Q: What does HSE06-D3(BJ)//r2SCAN+rVV10 give for the reaction AlCH3(g) → AlCH3* (adsorption of a growth species) on H-precovered GaN(0001) (H adatoms at 0.75 per surface atom, 1.05 nm² cell) (remark: not checked against measurements)?
A: The ΔE_ads (negative when energetically favorable) is -3.03 eV.

Q: What does r²SCAN give for an Al-for-Ti substitution (AlTi) in anatase (titanium dioxide)?
A: The number of unpaired electrons in the +3 charge state is 0.0, the number of unpaired electrons in the +2 charge state is 1, the number of unpaired electrons in the +1 charge state is 0.0 and the number of unpaired electrons in the -1 charge state is 0.0.

Q: What does HSE06 on r2SCAN geometries give for an In atom (bonded to 6 O; 3.81 Å from the defect) at an O vacancy holding one H (charge -1; as H on metal; the missing O was bonded to 1 In and 3 Ga; nearest metals Ga at 1.8 Å, Ga at 2.2 Å, In at 2.2 Å, Ga at 2.4 Å and Ga at 3.0 Å) in amorphous In-Ga-Zn oxide (In:Ga:Zn = 1:3:2) (remark: such values missed their lab check, which had only other elements; a learned potential made the glass; metals trap two of the electrons, and in HSE06 such forms are almost never as stable as charge +1; includes a lasting rearrangement of the glass; the sign means little, as η is near 1)?
A: The C_Q(¹¹⁵In) is -183 MHz.

Q: What does r2SCAN with half a core hole give for an O atom (neighbours Ga at 1.84 Å (which has 4 O), Zn at 1.94 Å (4 O), In at 2.08 Å (5 O); 3.46 Å from the defect) at an O vacancy (charge +2; the missing O was bonded to 3 In and 1 Zn; nearest metals Zn at 2.1 Å, In at 2.5 Å, In at 2.8 Å, In at 2.9 Å and Zn at 3.2 Å) in amorphous 5:1:3 indium-gallium-zinc oxide (remark: such values missed their lab check; a learned potential made the glass; includes a lasting rearrangement of the glass)?
A: The O K-edge onset energy relative to that of the same atom in the defect-free cell is -0.33 eV and the centre-of-gravity shift of the O K-edge absorption spectrum with respect to the same atom in the defect-free cell is 0.19 eV.

Task: estimate the RPBE on rescaled rev-vdW-DF2 geometries result for O_Si in C54-TiSi2(131) (Si/Ti termination, site depth 2.8 Å) (O relaxes to an off-site position, axes chosen so that a < b < c) (remark: the same calculation in rev-vdW-DF2 missed its lab check on pure metals).
Answer: formation energy of substitutional O on the Si site relative to H2O(g) − H2(g) and Si(s) 1.80 eV and segregation energy E_seg with respect to the same type of site at a depth of 4.6 Å (negative if this site is favoured) -0.32 eV

Task: estimate the transition-state theory on rev-vdW-DF2//r2SCAN+rVV10 result for tetrakis(dimethylamido)molybdenum adsorbed on a full inhibitor layer of acetylacetone (enol) (bound by Hacac + OH* → C5H7O2* + H2O; 3.6 per nm²) on amorphous Al2O3 surface with an OH density of 7.2 nm⁻² (in-plane cell area 1.11 nm², pressure of the gas 10 Pa) (remark: not checked against measurements; one patch of a glass that a learned potential made; the slab has a lower form; with estimated vibrations).
Answer: lg θ_eq for molecular adsorption at 250 °C, with no reactions considered -10.0

Task: estimate the r²SCAN result for an O atom (bonded to 2 Ga and 1 Zn at 1.84 to 1.97 Å) in melt-quenched amorphous InGaZnO4 (quench rate 3 K/ps) (defect-free quenched configuration #5) (remark: such values missed their lab check; a learned potential made the glass).
Answer: oxygen-17 quadrupolar coupling C_Q -4.96 MHz and asymmetry parameter η of the electric field gradient tensor 0.71

Q: What does PBEsol on rescaled r2SCAN geometries give for a freestanding 1.29 nm (100) film of nickel monoaluminide (Pm-3m) (9 atomic layers thick, Al-terminated top and bottom, top side covered with 6.1 ordered H adatoms per nm²) (remark: this method missed its lab check on elements' work functions)?
A: The average work function of the top and bottom surfaces is 4.43 eV.

Task: estimate the r²SCAN result for CrB-type scandium monosilicide (remark: not checked against measurements).
Answer: aa component of the squared intraband plasma frequency, (ħω_p,aa)² 5.50 eV², squared Drude plasma frequency (ħω_p)² along b 8.55 eV² and squared Drude plasma frequency (ħω_p)² along c 34.3 eV²

Task: estimate the r2SCAN molecular dynamics result for one impact of a neutral 25 eV Cl atom on bare monoclinic HfO2(-111) slab (incident along the normal, aimed at a point 0.1 Å from the highest Hf atom, on a line that passes 1.69 Å from O at the top and 0.10 Å from Hf 0.9 Å below the top, slab at 0 K, at the moment of the greatest force on the projectile) (remark: one trajectory, not a mean).
Answer: force felt by the impacting particle 83.0 eV/Å, distance between the projectile and the nearest Hf atom 1.51 angstrom, depth of the projectile relative to the highest host atom (positive below, negative above) -0.56 angstrom and kinetic energy of the projectile 0.27 eV

Task: estimate the DD-RSH-CAM result for a Mo-for-W substitution (MoW) in tungsten trioxide (P2_1/c) (remark: not converged with the cell's size; less sure for a partly filled d or f shell; a charge may not be stable; a less sure level).
Answer: E(−/2−) - E_VBM 3.11 eV and E_CBM - E(−/2−) 0.78 eV

Q: What does ωB97X-D3(BJ) give for the gas-phase insertion RhCl3 + SiCl2 → Rh(SiCl3)Cl2 (remark: a ground state's spin is unsure)?
A: The q(Rh) (Hirshfeld, product) is 0.35 e and the q(Si) (Hirshfeld, product) is 0.23 e.